Task: estimate the HISS result for Sr2PdAuIn4 (Amm2).
Answer: DOS within ~0.2 eV of EF 0.315 states/eV per atom